DFT results

- Ba₄Ag₃Au₁₅ (No. 155): r2SCAN meta-GGA mean atomic volume 23.1 Å³ per atom
- TiMo₃Sn₂ (No. 156): r2SCAN meta-GGA mean atomic volume 21.8 Å³ per atom
- CaFeIn₃O₄ (No. 12): r2SCAN meta-GGA mean atomic volume 14.3 Å³ per atom
- BaTeO2(SO4) (P21): r2SCAN meta-GGA mean atomic volume 15.3 Å³ per atom
- TiGe₃ (No. 63): r2SCAN meta-GGA mean atomic volume 17.5 Å³ per atom
- SnRu2Se4 (Aea2), no spin: r2SCAN+rVV10 mean atomic volume 20.8 Å³ per atom
- Bi2Sb3P3 (R3m): r2SCAN+rVV10 mean atomic volume 26.3 Å³ per atom
- Y₃B₂ (No. 65): r2SCAN meta-GGA mean atomic volume 21.3 Å³ per atom
- Cu₃TaSe₃S (No. 160): r2SCAN meta-GGA mean atomic volume 22.2 Å³ per atom
- Sr₃Mo₂Al₃ (No. 59): r2SCAN meta-GGA mean atomic volume 29.3 Å³ per atom
- Pt2Au2IrO5 (Pmn21): r2SCAN meta-GGA mean atomic volume 12.6 Å³ per atom
- AuCr2SbO4 (P3): r2SCAN+U+rVV10 mean atomic volume 13.5 Å³ per atom